DFT results

crystal & space group & case & functional & remark & result & experiment \\
\hline
Al$_{3}$GaP$_{3}$As & R3m, no. 160 & on the lattice of GaAl3P3Sb & DFT-PBEsol & - & bulk modulus K 62 GPa & - \\
Ti4PbSiN2 & P-6m2 & - & DFT-PBEsol & without LO-TO splitting & highest-frequency Γ mode without LO–TO splitting 589 cm⁻¹ & - \\
TaSn$_{2}$MnO$_{8}$ & Cmmm, no. 65 & - & DFT-HSE06 & - & magnetic moment 0.3 μB/atom & - \\
SnSrSb$_{2}$O$_{8}$ & C2/m, no. 12 & - & MACE-MPA-0 (machine-learned potential) & - & V/N 16 Å³/atom & - \\
PbBeN$_{2}$ & I$\bar{4}$2d, no. 122 & - & MS0 & - & V/N 12 Å³/atom & - \\
InLaCa$_{2}$S$_{4}$ & Cmmm, no. 65 & - & DFT-PBEsol & - & relative energy E$_{rel}$ (reference: P2/m ordering) -7.455 meV per atom & - \\
CrRu3 & Pmmn & - & vdW-DF-cx & - & average DOS within approximately ±0.2 eV of the Fermi level 0.986 states/eV per atom & - \\
NiV & R$\bar{3}$m, no. 166 & - & MS-B86bl & doubtful: it includes the strain energy of another functional's geometry & energy relative to the CsCl-type phase 57.69 meV per atom & - \\
CdMgSe2 & Pmmn & - & r2SCAN+rVV10 & - & reflectance (589 nm) 25.10 %; n(589 nm) 2.941; n(193 nm) 1.879; k (193 nm) 1.734 & - \\
Cu$_{2}$Ag$_{2}$Ni$_{3}$ & C2/m, no. 12 & on the lattice of Pd3Ag2Cu2 & PET-OMat-S (machine-learned potential) & - & arithmetic mean of the Voigt and Reuss shear moduli 22.56 GPa; Young's modulus E in the Hill approximation 59.23 GPa; Poisson's ratio ν$_{H}$ in the Hill approximation 0.313; longitudinal sound speed in the polycrystalline material 3.182 km s⁻¹; speed of sound (shear waves, polycrystal) 1.660 km s⁻¹; Debye temperature (elastic) 224.0 K & - \\
In$_{4}$AgNi$_{2}$ & R$\bar{3}$m, no. 166 & - & BEEF-vdW & - & V/N 21 Å³/atom & - \\
InAl$_{5}$As$_{4}$Bi$_{2}$ & P3m1, no. 156 & - & DFT-PBEsol & - & average DOS within approximately ±0.4 eV of the Fermi level 0.183 states/eV per atom; arithmetic mean of the Voigt and Reuss shear moduli 20.93 GPa; Young's modulus E in the Hill approximation 55.83 GPa; stiffness matrix element C11 83.94 GPa; stiffness matrix element C12 39.28 GPa; stiffness matrix element C13 39.61 GPa & - \\
Au$_{2}$NaRb$_{3}$P$_{2}$ & Pm, no. 6 & - & DFT-PBEsol & - & electron band mass 0.34 m0 & - \\
HgPb$_{2}$SeTe$_{2}$ & I4/mmm, no. 139 & - & DFT-r2SCAN & - & crystallographic density D$_{x}$ 8.140 g/cc; ⟨d$_{NN}$⟩ 2.806 Å; lattice constant a 4.617 Å; c lattice constant 18.17 Å; Hg-site bond length averaged over the 6 nearest neighbours 3.112 Å & - \\
GaCu$_{2}$CoSc$_{4}$ & R$\bar{3}$m, no. 166 & +2.4% biaxial strain in the (10-10) plane & SG4 & - & average DOS within approximately ±0.2 eV of the Fermi level 0.643 states/eV per atom & - \\
Zr3TaNb8 & R3m & +1% biaxial strain in the (10-10) plane & DFT-r2SCAN & - & strain along the (10$\bar{1}$0) plane normal -1.337 % & - \\
PtTiGe & P2$_{1}$/m, no. 11 & - & DFT-PBEsol & - & theoretical E$_{gap}$ 0.0 eV & - \\
Cu$_{3}$BeO$_{4}$ & P$\bar{4}$3m, no. 215 & - & DFT-PBEsol & - & formation energy -1.0 eV per atom & - \\
ScPtNiCu & Pmmm & - & DFT-r2SCAN & - & average DOS within approximately ±0.2 eV of the Fermi level 0.227 states/eV per atom; Fermi-surface average of v$_{F}$ 4.136 10⁵ m/s & - \\
C$_{4}$Br$_{6}$ & C2/m, no. 12 & - & MACE-MPA-0+D3(BJ) (machine-learned potential) & doubtful: it relaxed to a cell whose proportions differ from the given one's by over 8% & softest optical mode frequency at q = 0 (negative if unstable) 16.11 cm⁻¹ & - \\
SnTiMg$_{4}$O$_{8}$ & P$\bar{1}$, no. 2 & - & DFT-HSE06 & - & theoretical smallest valence-to-conduction band gap at the same k-point 4.309 eV & - \\
LaB$_{4}$C$_{4}$ & P$\bar{6}$m2, no. 187 & +2.4% biaxial strain in the (0001) plane & PET-MAD-S 1.6 (machine-learned potential) & - & V/N 13 Å³/atom & - \\
C$_{9}$H$_{4}$IN$_{3}$S$_{2}$ & P2$_{1}$/c, no. 14 & - & mTASK & - & directionally averaged hole effective mass (harmonic mean) 7.521 m0 & - \\
CO2 & Pbcn & at 8 GPa & DFT (LDA) & doubtful: the pseudopotential, basis or grid may have caused an error & theoretical smallest valence-to-conduction band gap at the same k-point 6.981 eV & - \\
Co$_{2}$Mn$_{2}$TiZr & P$\bar{4}$m2, no. 115 & - & DFT (LDA) & - & magnetic moment 0.2 μB/atom & - \\
FeCo4Pd & P6/mmm & - & EAM (force field) & - & stiffness matrix element C44 23.18 GPa; Poisson's ratio ν$_{H}$ in the Hill approximation 0.369; longitudinal sound speed in the polycrystalline material 5.108 km s⁻¹; speed of sound (shear waves, polycrystal) 2.323 km s⁻¹; Debye temperature (elastic) 340.8 K & - \\
S & C222$_{1}$, no. 20 & - & r2SCAN+D3(BJ) & doubtful: it relaxed to a cell whose proportions differ from the given one's by over 8% & directionally averaged hole effective mass (harmonic mean) 0.869 m0; arithmetic mean of the Voigt and Reuss shear moduli 7.28 GPa; Young's modulus E in the Hill approximation 18.01 GPa; Poisson's ratio ν$_{H}$ in the Hill approximation 0.237 & S (Fddd): Young's modulus 19.4 GPa; S (amorphous, glassy): Poisson's ratio 0.379 (273 K); S (orthorhombic, Fddd): shear modulus 5.3 GPa (single crystal, 298 K, isotropic average) \\
SrSbVO$_{5}$ & P$\bar{1}$, no. 2 & -3% biaxial strain in the (100) plane & DFT-HSE06 & - & theoretical smallest valence-to-conduction band gap at the same k-point 3.580 eV; strain energy 6.627 meV per atom; avg. in-plane stress (+ = tension) -2.028 GPa & - \\
Pt$_{5}$Rh & Cmmm, no. 65 & on the lattice of RhRu5 & r2SCAN+SOC & - & theoretical E$_{gap}$ 0.0 eV & - \\
SnPd$_{2}$La$_{2}$ & P4/mbm, no. 127 & on the lattice of U2Pd2Sn & BLYP & - & average DOS within approximately ±0.2 eV of the Fermi level 0.612 states/eV per atom & - \\
ZrAl3-type Pd3In & I4/mmm & -0.5% biaxial strain in the (001) plane & DFT-r2SCAN & - & V/N 16 Å³/atom & - \\
GaMg$_{2}$N & R$\bar{3}$m, no. 166 & - & DFT (LDA) & without LO-TO splitting & highest-frequency Γ mode without LO–TO splitting 540 cm⁻¹ & - \\